Computed values

[r²SCAN] Cs2SrSn4 [C2/m, No. 12]: calculated Eg = 1.05 eV
[GGA-PBE] corundum-type divanadium trioxide [R-3c, No. 167]: ΔEf = -2.27 eV/atom; vs lab value: formation enthalpy -2.597 eV/atom (298 K)
[r2SCAN+rVV10] Pb2InI5 [I4/mcm, No. 140]: magnetization M = 0.00 μB/atom
[r²SCAN] RbMo3Se3 [P6_3/m, No. 176]: mass density = 5.86 g/cm³, energy relative to the most stable decomposition products = -83 meV/atom
[HSE] AcNbO4 [Cmc21]: calculated Eg = 4.25 eV
[r²SCAN] Li7N2F [P-3m1]: mass density = 1.80 g/cm³, energy relative to the most stable decomposition products = 42 meV/atom, cohesion energy = 3.10 eV/atom
[r2SCAN+U] Ca4Mn3O7 [R-3m]: largest local moment = 4.32 μ_B, μ_0M_s = 0.00 T, E(lowest non-FM order) − E(FM) = -8 meV per magnetic atom
[HSE] BaCaThO4 [Cmc2_1, No. 36]: calculated direct gap Eg^dir = 4.66 eV